First-principles data

[r2SCAN meta-GGA] monoclinic Pd2InGa2 [Cm, monoclinic]: crystal density = 8.888 g/cc, mean nearest-neighbour distance = 2.626 Å, average distance from In to its 6 nearest neighbors = 2.775 Å, average distance from Ga to its 6 nearest neighbors = 2.681 Å